Calculated properties

ordered InSb₀.₁₂₅As₀.₈₇₅(1 0 0) surface (#216) by r²SCAN => γ_surf 0.7 J/m2
Zr₃Ir(1 1 0) surface (#121) by r²SCAN => γ_surf 1.7 J/m2
Cd₂SiO₅(0 1 0) surface (#44) by r²SCAN => γ_surf 0.8 J/m2
Y₄Ga₂O(0 1 0) surface (#64) by r²SCAN => γ_surf 0.9 J/m2
BeCN₂(1 0 0) surface (#119) by r²SCAN => γ_surf 0.5 J/m2
Cu₆ZnFe₂Ge₃S₁₂(1 1 0) surface (#82) by r²SCAN => γ_surf 0.6 J/m2
MnPd₂(0 1 0) surface (#62) by r²SCAN => γ_surf 1.7 J/m2
Pr₂Ir₃Al₉(1 0 0) surface (#63) by r²SCAN => γ_surf 1.7 J/m2
Ag₆BiF₁₂(145̄0) surface (#148) by r²SCAN => γ_surf 0.3 J/m2
Y₁₁Ag₄In₉(1 3 0) surface (#65) by r²SCAN => γ_surf 1.1 J/m2
NiTeO₄(1 0 1̄) surface (#14) by r2SCAN+U => γ_surf 1.1 J/m2
FePd7 (I4/mmm), (112) surface by r²SCAN => γ_surf 1.8 J/m2
TiV₂Cr(0 1 0) surface (#71) by r²SCAN => γ_surf 2.3 J/m2
chalcopyrite BeSnP₂(1 1 1) surface by r2SCAN+rVV10 (remark: may be polar) => γ_surf 1.3 J/m2
beta-GaS(0001) surface (#194) by r2SCAN+rVV10 => γ_surf 0.1 J/m2
Sr₂SbCl(0 0 1) surface (#141) by r²SCAN => γ_surf 0.3 J/m2
MgCd2O3 (P-3m1), (01-13) surface by r²SCAN => γ_surf 1.0 J/m2
Ga2AlN3 (Imm2), (100) surface by r²SCAN => γ_surf 2.2 J/m2
ordered Ba₀.₅Sr₀.₅MoO₃(0 0 1) surface (#123) by r²SCAN => γ_surf 1.3 J/m2
La₅AlSi₂O₁₃(1 1 1̄) surface (#6) by r²SCAN => γ_surf 1.2 J/m2
SrLa2Te4 (I-42d), (100) surface by r2SCAN+rVV10 => γ_surf 0.7 J/m2
BiInS₂(0 1 2) surface (#26) by r2SCAN+rVV10 (remark: perhaps lowered by a distortion) => γ_surf 0.5 J/m2
Zr₃GeO₈(0 0 1) surface (#121) by r2SCAN+rVV10 => γ_surf 1.6 J/m2
MoPd₇(1 1 1) surface (#225) by r²SCAN => γ_surf 1.6 J/m2
half-Heusler VCoSb(1 1 1) surface by r²SCAN => γ_surf 1.4 J/m2
TaW₃(0 1 0) surface (#71) by r2SCAN+rVV10 => γ_surf 3.7 J/m2
C6Te2F12 (P21/c), (011) surface by r²SCAN => γ_surf 0.0 J/m2
Ba₂Cu₂O₃(0 0 1) surface (#12) by r²SCAN => γ_surf 0.6 J/m2
ordered ZnTe₀.₇₅S₀.₂₅(2 1 1) surface (#215) by r²SCAN => γ_surf 0.5 J/m2
CdIn₄P₄Se(3 1 2) surface (#82) by r2SCAN+rVV10 => γ_surf 0.8 J/m2
ZrNbGa (P63/mmc), (10-12) surface by r²SCAN => γ_surf 2.1 J/m2
SrLaMgTaO₆(1 1 1) surface (#7) by r2SCAN+rVV10 => γ_surf 1.6 J/m2